At the PBEsol level, Rh at the Σ9 symmetric tilt boundary with GB plane (114) and tilt axis [1-10] in bcc Mo (one solute per 0.84 nm² of boundary area) (remark: the same calculation in r2SCAN missed its lab check) shows an energy change on moving the solute from a substitutional site in bulk Mo to the most stable segregation site of -1.27 eV. According to r2SCAN, Zn at the Mo(110)/Ti(0001) coincidence interface (A = 1.05 nm² per solute, coincidence lattice of 15:14 surface meshes, azimuthal rotation 0.4°, Ti strained by 1.4% and -0.6%) (remark: not checked against measurements; an idealized interface, with no sites tried inside the Ti; the partner has distorted; may depend strongly on the coverage) has an energy change on moving the solute from a substitutional site in bulk Mo to the most stable segregation site of -1.12 eV. According to r2SCAN, Co at the coincidence interface of Mo(110) with N-terminated TiN(111) (substituting on the most open Mo site, one solute atom per 0.98 nm², matched at 14:13 surface cells, rotated by 0.8°, TiN strained by 0.2% and -2.7%) (remark: not checked against measurements; an idealized interface, with no sites tried inside the TiN) has an E_seg vs. substitutional solute in bulk Mo (E_seg < 0: segregation favored) of -0.12 eV. According to r2SCAN, gallium at the coincidence-lattice interface of molybdenum (110) with the (0001) face of β-phase Si3N4 (solute replacing the most compressed Mo atom, one per 1.05 nm², 15:2 surface-cell coincidence, 19.5° rotation, strain on Si3N4 3.6% and 1.5%) (remark: not checked against measurements; an idealized interface, with no sites tried inside the Si3N4) has an E_seg vs. substitutional solute in bulk Mo (E_seg < 0: segregation favored) of 0.67 eV.